With rev-vdW-DF2, we obtain for an interstitial C atom beneath the Mo3Si(110) surface with Si termination (1.5 carbon atoms per nm², in the most stable of the sites lying up to 2.15 Å under the surface) a height of C above the clean surface's top atoms of -0.48 Å, a distance from C to the nearest Si of 1.79 Å, a distance from C to the nearest Mo of 1.99 Å and a Bader charge of C of -1.65 e.